{"compound": "α-cristobalite SiO2(101) with 4.9 Si-CH3 per nm²", "system": "band of the antisymmetric deformation of CH3 bonded to Si (16 modes per cell), 1.6 nm² cell", "method": "PBEsol", "remark": "not checked against measurements", "IIR per cell (E ⊥ surface) [km/mol]": 4.1}
{"compound": "gas-phase ion-pair formation e⁻ + SiMe3Br → SiMe2Br⁺ + CH3⁻ + e⁻", "method": "CCSD(T)//ωB97X-D3(BJ)", "remark": "not checked against measurements", "thermochemical threshold at 0 K [eV]": 10.59}